DFT results

At the r2SCAN+rVV10//rev-vdW-DF2 level, the reaction 2 Al(CH3CH(CH2)CH3)3(g) + IrCp(CO)2(g) → IrAl(s) + AlCp(g) + 6 CH3C(CH2)CH3(g) + 2 CO(g) + 3 H2(g) (remark: this method missed its lab check, putting depositions too far uphill) shows a ΔE_elec of reaction of 4.90 eV, a ΔG at 200 °C with each gas at 1 bar of -2.34 eV, a ΔG at 300 °C with each gas at 1 bar of -3.64 eV and a ΔG at 400 °C with each gas at 1 bar of -4.93 eV.